DFT results

Crystal; Symmetry; Case; Theory; Remark; Result
Al-substituted rutile TiO2 (8-f.u. supercell, 2 Al_Ti, 1 oxygen vacancy); -; space group Cm, lowest-energy configuration sampled, fully relaxed at zero pressure; r2SCAN+rVV10; "not checked against measurements; a lower form of the rutile cell exists"; "effective number of neighbours coordinating titanium 5.4; largest titanium shift from the ideal position 0.44 Å; largest oxygen shift from the ideal position 0.28 Å"
alpha-Al2O3; R-3c; N on O's site, charge 0, spin 1/2, about C2 symmetry, nucleus: Al with 5 O at 1.84 to 2.02 Å and 1 N at 2.02 Å, 2.02 Å from the atom with the most spin, mean of 2 alike; DD-PBE0 on HSE06 geometries; the isotropic part lacks core polarization; "a_iso(²⁷Al) 5.59 MHz; ²⁷Al anisotropic hyperfine constant b (A∥ = a + 2b) 3.80 MHz"
gaseous SbH2(OtBu); -; -; PBE0-D3(BJ); -; "interatomic distance between the central antimony atom and the hydrogen atom of the ligand 1.722 Å; interatomic distance between the central antimony atom and the oxygen atom of the ligand 1.959 Å; intrinsic atomic orbital charge on the central Sb 0.72 e; net atomic charge of the central antimony atom by Bader partitioning 1.32 e"
bare W(110) slab; -; "reaction Hf(NMe2)4 → Hf(NMe2)3* + NMe2* (Hf(NMe2)4 = tetrakis(dimethylamido)hafnium) at a full inhibitor layer of N,N-dimethylaniline (bound by PhNMe2 → C8H10N* + ½ H2; 2.0 per nm²), 1.48 nm² periodic slab model"; optB88-vdW//r2SCAN+rVV10; "not checked against measurements; from a constrained structure, not a true saddle"; "apparent activation energy relative to the separated reactants 2.02 eV; activation barrier from the adsorbed state 3.07 eV; transition-state energy difference between the inhibited and uninhibited surfaces (inhibited − uninhibited, each at its best site) 4.98 eV"
ZnGaInO4; P2/m; fluorine in an interstitial position next to fluorine in an interstitial position, Ga and Zn ordered in rows, charge -1, spin 1/2, about Cs symmetry, nucleus: Ga with 1 F at 1.89 Å and 5 O at 1.91 to 2.11 Å, 1.91 Å from the atom with the most spin, mean of 2 alike; r2SCAN on HSE06 geometries; "this charge is never the stable one; the isotropic part lacks core polarization; in a test radical the isotropic part was over 25% off the all-electron value"; "A_iso(⁶⁹Ga) -70.6 MHz; b(⁶⁹Ga) (axial hf term, A∥ = a + 2b) -0.41 MHz"
hexagonal GaN; -; substitutional manganese impurity at the gallium site, charge +2, spin 1, about C3v symmetry, nucleus: Ga with 4 N at 1.93 to 2.04 Å, 3.21 Å from the atom with the most spin, mean of 3 alike; HSE; the isotropic part lacks core polarization; "A_iso(⁶⁹Ga) 21.7 MHz; b(⁶⁹Ga) (axial hf term, A∥ = a + 2b) 1.72 MHz"
wurtzite GaN with Zn on 16.7% of the cation sites and Si on 16.7% of the cation sites; -; (0001) film at +2% biaxial strain, one quasi-random Ga32Zn8Si8N48 cell; LDA; not checked against measurements; "unit-cell parameter a 3.186 Å; c-axis length 5.041 Å"
Al(Me-amd)(C2H5) adsorbed on Al-terminated RuAl(100); -; Me-amd: N,N'-dimethylacetamidinate; optB88-vdW//rev-vdW-DF2; the same calculation in rev-vdW-DF2 missed its lab check; formation energy w.r.t. Al(s) + CH4(g) + NH3(g) + H2(g) 3.04 eV
N replacing O in amorphous HfO2 between ruthenium (0001) electrodes; -; 1.4 Å from the outermost electrode layer at interface 1, site with 3 Hf + 1 Ru nearest neighbours, areal density 10.5×10¹³ cm⁻²; GGA-PBEsol; "one site in one model; the defect moves or rebonds away from this site; includes a wider rearrangement of the stack; not checked against measurements"; defect formation energy, EF set by the metal electrode, μ from the total energies of the N2 and O2 molecules 2.63 eV
amorphous In-Zn oxide (In:Zn = 1:3); -; "O atom (neighbours In at 2.13 Å (which has 6 O), In at 2.15 Å (6 O), In at 2.16 Å (6 O), Zn at 2.28 Å (3 O); 3.62 Å from the defect) at an O vacancy (charge 0; the missing O was bonded to 1 In and 3 Zn; nearest metals Zn at 1.7 Å, Zn at 1.9 Å, In at 2.2 Å, Zn at 2.4 Å and Zn at 3.1 Å), 1 eV broadening, energy scale calibrated to ZnO's measured peak"; r2SCAN with half a core hole; "not checked against measurements; a learned potential made the glass; it may ionize in a larger cell"; "O K-edge XAS peak cross-section (1st of 3 peaks) 1.14 Mb; O K-edge XANES peak height (absolute cross section, 2nd of 3 peaks) 1.02 Mb; O K-edge XANES peak cross-section (peak 3 of 3) 0.91 Mb"
HfN; Fm-3m; tungsten in an interstitial position; RPBE on r2SCAN geometries; not checked against measurements; W defect formation energy (reference: elemental bulk W) 10.99 eV
monoclinic (P21/c) Hf0.5Zr0.5O2 with La on 12.5% of the cation sites, Si on 6.25% of the cation sites and compensating vacancies on 3.12% of the O sites; -; stress-free, one quasi-random Hf13Zr13La4Si2O62 cell; r2SCAN+rVV10; not checked against measurements; ΔE vs. Pca2_1 21.1 meV per formula unit
a free-standing (112) film of 8 cation layers cut from tetragonal (P42/nmc) Hf0.5Zr0.5O2; -; indexed on a 3.6 × 3.6 × 5.2 Å cell, Hf and Zr in alternate planes, with 3 H2O taken up on each face per 37 Å² cell; r2SCAN+rVV10; "not checked against measurements; it may have no barrier to the lower form; only metastable"; "mean metal–ligand bond distance ⟨d⟩ in metal layer 1 numbered from the surface and averaged over the two faces 2.087 Å; mean metal–ligand bond distance ⟨d⟩ in metal layer 2 numbered from the surface and averaged over the two faces 2.126 Å; mean metal–ligand bond distance ⟨d⟩ in metal layer 3 numbered from the surface and averaged over the two faces 2.132 Å; mean metal–ligand bond distance ⟨d⟩ in metal layer 4 numbered from the surface and averaged over the two faces 2.135 Å"
amorphous Si40O40N18C10H14 cell representing SiOCN with 11 at.% H; -; one N2 molecule; PBE0-D3(BJ) on r2SCAN+rVV10 geometries; "not checked against measurements; the glass is a bond-switching model; for the intact gas, which may also react with the glass"; "median activation energy of permeability for 5 model cells (peak of the lowest-barrier path across the glass, gas-phase reference) 0.83 eV; median migration energy Em of 5 model cells (deepest site to the peak of the lowest-barrier path across the glass) 1.15 eV"
NCH2CHN(a) → CH2CHN(a) + N(a) on NiAl(110)-Al/Ni; -; -; r2SCAN+rVV10//rev-vdW-DF2; not checked against measurements; ΔrE for separately adsorbed species 0.11 eV
hydroxylated monoclinic HfO2(-111), with 2.3 terminal OH and 2.3 bridging OH per nm²; -; O atom (bonded to N, and to Hf of the surface) of intact adsorbed N2O, coverage 0.76 per nm²; r2SCAN ΔSCF on r2SCAN+rVV10 geometries; its lab check passed, but had no case like this; initial-state O 1s chemical shift referenced to the substrate signal 3.79 eV
wurtzite GaN containing 33.3 at.% yttrium relative to total cations; -; film orientation (0001), +3% biaxial strain, Ga32Y16N48 simulation cell, one quasi-random structure; r2SCAN+rVV10; -; "cell volume per cation 27.21 Å³; c/a lattice parameter ratio 1.466; mean wurtzite internal parameter u 0.4051; σ∥ (mean in-plane stress, tensile positive) 6.8 GPa"
amorphous TiO2 with 4.1 OH per nm²; -; "reaction O-H* + HfCl4 → O-HfCl3* + HCl at a full inhibitor layer of acetic acid (bound by AcOH + OH* → C2H3O2* + H2O; 4.1 per nm²), less one molecule per cell,, 1.46 nm² cell"; optB88-vdW//r2SCAN+rVV10; "not checked against measurements; one patch of a glass that a learned potential made"; "apparent activation energy relative to the separated reactants -0.69 eV; activation barrier from the adsorbed state 0.49 eV; transition-state energy difference between the inhibited and uninhibited surfaces (inhibited − uninhibited, each at its best site) 0.69 eV; final-state energy with products adsorbed, relative to reactants at infinite separation -0.86 eV; reaction energy from the separated reactants to the separated products -0.52 eV"
bare Ir(111); -; ordered monolayer of the thiol C4H10S (R-SH → RS* + ½ H2, R = butyl), 5.24 molecules per nm², 1 per cell; r2SCAN+rVV10 on rev-vdW-DF2 geometries; "this kind of calculation missed its lab check; such changes were mostly too negative"; work function difference (coated minus uncoated) -2.31 eV
N2O adsorbed on amorphous SiO2 with 4.1 Si-CH3 per nm²; -; coverage 0.69 per nm², intact; r2SCAN+rVV10; "not checked against measurements; one small patch, and a learned potential made the glass"; adsorption energy E_ads (negative = exothermic) -0.32 eV
Rh(111) (clean surface); -; Al atom (bonded to 3 C, and to 3 Rh of the surface) of intact adsorbed AlMe3, 1.01 nm⁻² coverage; PBEsol ΔSCF on r2SCAN+rVV10 geometries; not checked against measurements; core-level Al 2p3/2 binding-energy shift (relative to Al bonded to 3 C in gaseous AlMe3, after adding the adsorbate-free surface's work function) -1.35 eV
H2O2-mediated oxidation of the SiGe model compound Si(GeH3)(SiH3)(OH)–H at the Si–H bond in water; -; 3 additional explicit water molecules, 1 M etchant, stepwise oxidation; ωB97M-V/C-PCM//B3LYP-D4; "this method missed its lab check; in ωB97M-V/SMD it lies below a neighboring minimum, so is no barrier from that side"; ΔG at 25 °C from the separated reactants to the first transition state (Si–O bond formation with hydrogen transfer) 73.3 kJ/mol
H-terminated Si0.5Ge0.5(001)-(2×1) apart from the reaction site, pseudomorphically strained to Si (−2.0%); -; "reaction SiH2Cl2(g) → SiH2Cl* + Cl* (dissociative adsorption; SiH2Cl goes to the Ge atom and Cl to the Si atom) at the two atoms of one dimer (bare Si and bare Ge), 2.36 nm² simulation cell"; HSE06-D3(BJ)//r2SCAN+rVV10; "r2SCAN+rVV10 missed its lab check on barriers; a barrierless path may exist; one random arrangement of the alloy"; "activation energy from the adsorbed state 0.15 eV; TS energy vs. separated reactants -0.39 eV; reverse barrier 1.89 eV; energetic span of the reaction path (largest rise from any state to a later one) 0.15 eV"
gaseous Cr(PF3); -; name: (trifluorophosphine)chromium; ωB97M-V//ωB97X-D3(BJ); -; "E(cation, optimized) − E(cation, neutral geometry) -0.16 eV; anion energy change on optimisation from the neutral molecule's geometry -0.31 eV"
a (110) superlattice of rock-salt SrO and BaO; -; 1 and 1 cation planes in turn, stress-free; HSE06 on r2SCAN+rVV10 geometries; not checked against measurements; energy relative to 0.5 rock-salt SrO + 0.5 rock-salt BaO 96.7 meV per formula unit
amorphous SiBCN with 8% H (modelled as Si28B24N54C8H10); -; reaction Si-C + NH3 → Si-NH2 + H-C of one molecule with one Si-C bond, at one 1.93 Å bond picked for a low transition state, with the attacked Si bonded to 3 N and 1 C, and the leaving C to 2 B and 2 Si at angles of 95°, 112° and 129° to the bond, with the molecule beside it, before it reacts; r2SCAN+rVV10; the glass is a bond-switching model; "q_Bader(attacked Si) 2.96 e; AIM charge on the departing carbon atom -2.48 e; net Bader charge on the reacting molecule's N -1.44 e; net Bader charge on the transferring H 0.44 e"
a single Pt adatom on Co(0001); -; -; r2SCAN+rVV10; this method missed its lab check on barriers; lowest-barrier direction's hop activation energy 0.091 eV
amorphous hydrogenated silicon carbonitride (a-SiCN:H) containing 39 at.% hydrogen (Si36N22C28H54 model); -; reaction Si-C + H2S → Si-SH + H-C of one molecule with one Si-C bond, lowest obtained in a survey of bonds of the same type; r2SCAN+rVV10; "this method missed its lab check on reaction energies; the glass is a bond-switching model"; ΔEr with respect to the isolated gas molecule and the empty glass host (exothermic if < 0) -1.71 eV
Si2Cl6 + clean bixbyite In2O3(111) system; -; 0.56 intact molecules per nm²; r2SCAN+rVV10; "not checked against measurements; at best metastable, as a reacted form is lower in r2SCAN+rVV10"; adsorption energy E_ads (negative = exothermic) -1.04 eV
F_O defect in a-In-Ga-Zn-O with a cation ratio of In:Ga:Zn = 3:1:2; -; former O site (4 × In, originally 2.08, 2.16, 2.20, 2.28 Å), EF at CB edge, vs. 1/2 F2 and 1/2 O2; HSE06 (relaxed in HSE06); "a learned potential made the glass; not checked against measurements; one site in one model"; "energy required to form the defect in charge state +1 -0.54 eV; energy required to form the defect in charge state -1 0.62 eV"
diamond cubic Si; -; lattice vacancy next to oxygen in an interstitial position, total spin moment of 0 μB in the 0 charge state and 1 μB in the -1 charge state; HISS; this method missed its lab check; "acceptor ionization energy (0/−) 1.02 eV; (0/−) acceptor level below the conduction band 0.40 eV"
Zr solute atom at the Σ9 (221) symmetric tilt grain boundary about the [1-10] axis in body-centred cubic Mo; -; 1 solute atom per 0.89 nm²; GGA-PBEsol; only its sign in r2SCAN was checked against measurements; change in ideal work of separation per segregant atom, Rice-Wang thermodynamic model, segregant at its most favourable site on either fracture surface (negative if embrittling) 0.09 eV